DFT results

monoclinic HfO2 (P21/c), Nb on Hf's site next to Sr on Hf's site, charge 0, spin 1/2, about C1 symmetry, nucleus: Hf with 7 O at 2.03 to 2.22 Å, 3.08 Å from the atom with the most spin by PBEsol on HSE06 geometries (remark: this charge is never the stable one) => atomic spin population (Voronoi partitioning) -0.003 electrons